At the r2SCAN meta-GGA level, Nb6PtAu (Pm-3, #200) (-2.4% (001) biaxial strain) shows a crystallographic density D_x of 11.66 g/cc, an average nearest-neighbor distance of 2.602 Å, a shortest Pt–neighbor distance in the first coordination shell of 2.826 Å, a maximum first-shell bond length around platinum of 2.911 Å and a strain perpendicular to the (001) plane of 1.462 %.
At the DFT (PBE) level, Nb2S5 (I4/mmm, #139) shows a crystallographic density D_x of 2.376 g/cc, an average nearest-neighbor distance of 2.334 Å, a lattice parameter a of 6.493 Å, a lattice constant c of 11.47 Å and an average S-site bond length (2 nearest neighbors) of 2.352 Å.
At the r2SCAN meta-GGA level, SrAl4 (I4/mmm, #139) shows a crystallographic density D_x of 2.926 g/cc, an average nearest-neighbor distance of 2.799 Å, a lattice parameter a of 4.451 Å, a lattice constant c of 11.20 Å and an average Sr-site bond length (16 nearest neighbors) of 3.493 Å. When it is measured, the density is 2.948 g/cm³ (X-ray density) and a = 4.46 Å (BaAl4 type (D1_3), X-ray diffraction).
At the DFT-LDA level, magnesium sulfide (P63mc, #186) shows a crystallographic density D_x of 2.133 g/cc, an average nearest-neighbor distance of 2.423 Å, a lattice parameter a of 3.972 Å, a lattice constant c of 12.85 Å and an average Mg-site bond length (4 nearest neighbors) of 2.425 Å. In the lab, MgS (NaCl type, Fm-3m) shows a density of 2.66 g/cm³.